DFT results

4H-SiC channel with an a-Zr₀.₆Hf₀.₄O₁.₂₂N₀.₅₂ dielectric; dielectric-dependent PBE0 (remark: a learned potential made the glass); theoretical band gap of the dielectric: 3.941 eV
P4/mmm PdHg(111) on Pnma YF3(010); r2SCAN+rVV10; shortest interfacial contact distance: 2.44 angstrom; interface dipole: 0.46 eV
InBi/AlN(0001) interface; DFT-r2SCAN; interfacial energy σ: 1.96 J m-2
TiAl(101) on BN(0001) (layered boron nitride structure); r2SCAN+rVV10 (remark: this method failed its lab check); ideal work of separation (W_sep): 0.33 J m-2; work of adhesion (capped at twice the metal surface energy): 0.33 J m-2; angle of contact: 147 deg